Simulation summary

crystal & space group & case & functional & remark & defect formation energy [eV] \\
\hline
Sr2Rh3PdGe4 & P-4m2 & neutral Rh vacancy (5-fold site), 30-atom cell, from the pure elements & BEEF-vdW & doubtful: it includes the strain energy of another functional's geometry & 1.28 \\
CaY3Si8 & P-4m2 & neutral Si vacancy (site 1 of 4), 24-atom cell, from the pure elements & DFT-PBEsol & doubtful & -0.70 \\
intermetallic Ta3Sn & P4/mmm & neutral Ta vacancy (site 1 of 2), 32-atom cell, Sn-rich growth conditions & DFT (LDA) & doubtful: it includes the strain energy of another functional's geometry & 2.82 \\
intermetallic Sc3HfZn4 & P4/mmm & neutral Sc antisite on the Hf site, 32-atom cell, chemical potentials of the pure elements & DFT (LDA) & doubtful: it includes the strain energy of another functional's geometry & -0.36 \\
indium bismuth telluride InBi3Te4 & I4/mmm & neutral In vacancy, 40-atom cell, chemical potentials of the pure elements & DFT-HSE06 & doubtful: it includes the strain energy of another functional's geometry & 0.19 \\
Hf6C3N2O & P-1 & neutral Hf vacancy (next to 3 C and 3 N), 36-atom cell, chemical potentials of the pure elements & DFT-PBEsol & - & 4.95 \\
Ga4Al2P3Sb3 & P3m1 & neutral Ga antisite on the Al site (next to 3 P and 1 Sb), 36-atom cell, chemical potentials of the pure elements & r²SCAN+D3(BJ) & doubtful: it includes the strain energy of another functional's geometry & 0.35 \\
intermetallic Rh2ZnIn5 & P4_2/m & neutral In antisite on the Zn site, 32-atom cell, chemical potentials of the pure elements & BEEF-vdW & doubtful: it includes the strain energy of another functional's geometry & 0.36 \\
nickel niobium sulfide NiNb2S6 & C2/m & neutral S vacancy (next to 2 Nb and 1 Ni), 27-atom cell, chemical potentials of the pure elements & rVV10 & - & 2.23 \\
intermetallic La3Au8Al3 & P-1 & neutral Au vacancy (site 4 of 4), 28-atom cell, chemical potentials of the pure elements & PET-MAD-S 1.6 (machine-learned potential) & - & 1.32 \\
chromium boride Cr3B2 & P4/mbm & neutral interstitial H, 30-atom cell, B-rich growth conditions & DFT-r2SCAN & - & 0.80 \\
Ga3PAs2 & P3m1 & neutral P-on-Ga antisite (site 2 of 6), 36-atom cell, from the pure elements & DFT-PBEsol & doubtful & 2.50 \\
copper zinc fluoride CuZnF5 & C2/c & neutral F vacancy (site 3 of 3), 28-atom cell, chemical potentials of the pure elements & r²SCAN+D4 & not the ground state; doubtful: it includes the strain energy of another functional's geometry & 1.79 \\
In5AlAs5Sb & P3m1 & neutral In interstitial, 36-atom cell, from the pure elements & DFT (LDA) & doubtful: it includes the strain energy of another functional's geometry & 1.83 \\
Ba4P2S & I4_1/amd & neutral interstitial F, 28-atom cell, chemical potentials of the pure elements & SevenNet-0 (machine-learned potential) & - & -4.48 \\
Ti4Pt3NiGe4 & R3m & neutral Ge vacancy (site 2 of 4), 36-atom cell, from the pure elements & r²SCAN+rVV10 & doubtful: it includes the strain energy of another functional's geometry & 4.36 \\
tantalum tungsten molybdenum nitride Ta2WMoN4 & P3m1 & neutral W antisite on the Ta site (site 2 of 2), 32-atom cell, chemical potentials of the pure elements & DFT-PBEsol & - & 1.44 \\
ordered Cd0.25Zn0.75Te & P-4m2 & neutral Zn antisite on the Cd site, 32-atom cell, chemical potentials of the pure elements & DFT-PBEsol & - & -0.05 \\
ordered Ge0.3125Si0.6875 & Cm & neutral Si vacancy (site 3 of 11), 32-atom cell, Ge-rich growth conditions & DFT-PBEsol & doubtful: a label or description may not fit the structure that was computed & 2.48 \\
Hf2PtSe3Te3 & - & neutral Hf vacancy (next to 3 Se and 3 Te) in a sheet, 27-atom cell, chemical potentials of the pure elements & DFT-r2SCAN & - & 5.91 \\
Ge7Si5 & Pm & neutral Ge vacancy (site 1 of 7), 24-atom cell, Ge-rich growth conditions & MS0 & doubtful: it includes the strain energy of another functional's geometry & 3.43 \\
lanthanum rhodium palladium silicide LaRhPdSi2 & I-4m2 & neutral Si self-interstitial, 25-atom cell, chemical potentials of the pure elements & DFT-r2SCAN & - & 2.44 \\
barium indium oxide BaInO3 & Pm-3m & neutral Ba antisite on the In site, 35-atom cell, chemical potentials of the pure elements & DFT-PBEsol & - & 0.78 \\
tantalum niobium vanadium carbide TaNb4VC3 & P3m1 & neutral Ta self-interstitial, 36-atom cell, chemical potentials of the pure elements & MACE-MPA-0 (machine-learned potential) & doubtful: a label or description may not fit the structure that was computed & 7.19 \\